| Compound | Symmetry | Case | Functional | Result | experiment |
|---|---|---|---|---|---|
| Li2SrSiO4 | I-42m | - | HSE06 hybrid DFT | calculated electronic band gap 7.0 eV | - |
| cubic KTaO₃ | - | +1.2% uniaxial deformation along [001] | DFT (PBEsol) | calculated electronic band gap 2.1 eV | unstrained KTaO3 (perovskite, Pm-3m): band gap = 3.5 eV (approximate) |
| Ge3SeTe2 | P3m1 | +1.2% biaxial strain in the (0001) plane | PBEsol+SOC | calculated electronic band gap 0.4 eV | - |
| HgAg₂SiTe₄ | I4̄2m | - | r2SCAN meta-GGA | calculated Eg^dir 0.208 eV | - |